At the r²SCAN+rVV10 level, Al2AuCuTe4 in I-4 shows a computed least direct gap with spin-orbit coupling of 1.14 eV.